Calculated properties

- bulk LiF (Fm-3m), etch reaction LiF(s) + 2 CO(g) → LiF(CO)2(g): ωB97M-V//r2SCAN+rVV10 (remark: only r2SCAN+rVV10 has a lab check's verdict) net reaction energy per atom removed 2.39 eV
- HfF4 surface with (100) orientation, reaction Hf* + 4 F* + 3 CH4(g) → Hf vacancy + HfF(CH3)3(g) + 3 HF(g) at a top Hf atom (originally bonded to 6 F), surface area of 1.52 nm² per cell: rev-vdW-DF2//r2SCAN+rVV10 (remark: r2SCAN+rVV10 missed its lab check on which materials etch) net reaction energy per atom removed 9.74 eV
- ScF3(100), fivefold site, reaction Sc* + 3 F* + HCOOH(g) → Sc vacancy + ScF2(HCOO)(g) + HF(g) at a top Sc atom (originally bonded to 5 F), surface area of 1.62 nm² per cell: ωB97M-V//r2SCAN+rVV10 (remark: r2SCAN+rVV10 missed its lab check on which materials etch; the vacancy's form may be peculiar to r2SCAN+rVV10) net reaction energy per atom removed 5.08 eV
- α-AlF3 (11-20), reaction Al* + 3 F* + 3 SiCl4(g) → Al vacancy + AlCl3(g) + 3 SiFCl3(g) at a top Al atom (originally bonded to 5 F), surface area of 1.39 nm² per cell: ωB97M-V//r2SCAN+rVV10 (remark: r2SCAN+rVV10 missed its lab check on which materials etch) net reaction energy per atom removed 3.15 eV
- a-HfO2 with an areal fluorine density of 6.7×10¹⁴ cm⁻², reaction Hf* + 4 F* + TMEDA(g) → Hf vacancy + HfF4(TMEDA)(g) (TMEDA = tetramethylethylenediamine) at a top Hf atom (originally bonded to 5 F and 1 O), surface area of 1.19 nm² per cell: HSE06-D3(BJ)//r2SCAN+rVV10 (remark: not checked against measurements; one patch of a glass that a learned potential made; the surface is metastable, as it has a lower form) net reaction energy per atom removed 2.06 eV
- bulk crystalline HfF4 (C2/c), etch reaction HfF4(s) + CH3SH(g) → HfF3(SCH3)(g) + HF(g): r2SCAN+rVV10 net reaction energy per atom removed 3.65 eV
- fluorinated (-111)-oriented slab of monoclinic ZrO2 with 18.0 × 10¹⁴ fluorine atoms per cm², reaction Zr* + 4 F* + 4 HNMe2(g) → Zr vacancy + Zr(NMe2)4(g) + 4 HF(g) at a top Zr atom (originally bonded to already come out onto the surface, 6.4 Å from its site, and has 6 F), surface: rebuilt, cell area: 1.33 nm²: RPBE//r2SCAN+rVV10 (remark: r2SCAN+rVV10 missed its lab check on which materials etch; the surface has many rebuilt forms, and lower ones may exist; the surface is metastable, as it has a lower form) net reaction energy per atom removed 6.24 eV
- bulk crystalline InF3 (R-3c), etch reaction InF3(s) + H(Me2amd)(g) → InF2(Me2amd)(g) + HF(g) (Me2amd = N,N'-dimethylacetamidinate): rev-vdW-DF2//r2SCAN+rVV10 (remark: only r2SCAN+rVV10 has a lab check's verdict) net reaction energy per atom removed 2.23 eV
- α-Al2O3(0001) slab with a fluorinated surface holding 10.2 F per nm², reaction Al* + 3 F* + 2 Ga(NMe2)3(g) → Al vacancy + AlF(NMe2)2(g) + 2 GaF(NMe2)2(g) at a top Al atom (originally bonded to 3 F and 3 O), surface: rebuilt, cell area: 1.37 nm²: ωB97M-V//r2SCAN+rVV10 (remark: r2SCAN+rVV10 missed its lab check on which materials etch; the starting site has a lower form; the surface has many rebuilt forms, and lower ones may exist) net reaction energy per atom removed 5.14 eV
- GaF3(01-12), fivefold site, reaction Ga* + 3 F* + 2 HCl(g) → Ga vacancy + GaFCl2(g) + 2 HF(g) at a top Ga atom (originally bonded to 5 F), surface area of 2.01 nm² per cell: rev-vdW-DF2//r2SCAN+rVV10 (remark: r2SCAN+rVV10 missed its lab check on which materials etch) net reaction energy per atom removed 2.96 eV
- unmodified (10-10) surface of B4-type (wurtzite) ZnO, reaction Zn* + 2 HCl(g) + 2 N2H4(g) → Zn vacancy holding 2 H + ZnCl2(N2H4)2(g) at a top Zn atom (originally bonded to 3 O), surface area of 1.34 nm² per cell: HSE06-D3(BJ)//r2SCAN+rVV10 (remark: not checked against measurements; the last uptake includes an O atom's return to its site) net reaction energy per atom removed -3.17 eV
- LaF3 surface with (0001) orientation, reaction La* + 3 F* + 2 H(Me2amd)(g) → La vacancy + LaF(Me2amd)2(g) + 2 HF(g) (Me2amd = N,N'-dimethylacetamidinate) at a top La atom (originally bonded to 9 F), surface area of 1.33 nm² per cell: ωB97M-V//r2SCAN+rVV10 (remark: r2SCAN+rVV10 missed its lab check on which materials etch) net reaction energy per atom removed 7.43 eV
- (110) surface of molybdenum with one adatom, reaction Mo* + CO(g) → Mo(CO)(g) at the added Mo atom (originally bonded to 4 Mo), surface area of 1.75 nm² per cell: RPBE//r2SCAN+rVV10 (remark: not checked against measurements) net reaction energy per atom removed 3.98 eV
- fluorinated β-Ga2O3(010) with 11.6 F/nm², reaction Ga* + 3 F* + THF(g) → Ga vacancy + GaF3(THF)(g) at a top Ga atom (originally bonded to 3 F and 2 O), surface area of 1.37 nm² per cell: RPBE//r2SCAN+rVV10 (remark: not checked against measurements; the surface is metastable, as it has a lower form) net reaction energy per atom removed 1.33 eV
- bulk crystalline ZnCl2 (Pna21), etch reaction ZnCl2(s) + 2 CH3OH(g) → Zn(OCH3)2(g) + 2 HCl(g): HSE06-D3(BJ)//r2SCAN+rVV10 (remark: only r2SCAN+rVV10 has a lab check's verdict) net reaction energy per atom removed 3.84 eV
- bulk crystalline MgCl2 (R-3m), etch reaction MgCl2(s) + 2 CH4(g) → Mg(CH3)2(g) + 2 HCl(g): RPBE//r2SCAN+rVV10 (remark: only r2SCAN+rVV10 has a lab check's verdict) net reaction energy per atom removed 5.92 eV